crystal & functional & remark & activation energy including any defect formation (along [1-210]) [eV] & activation energy including any defect formation (along [30-3-2]) [eV] & activation energy in the easiest direction minus the bulk's [eV] & activation energy in the easiest direction minus the bulk's, plus the segregation energy [eV] \\
\hline
Co migration along the hcp Ru (10$\bar{1}$3)[1$\bar{2}$10] symmetric tilt GB & DFT-r2SCAN & this method missed its lab check & 3.08 & 4.66 & -1.72 & -2.08 \\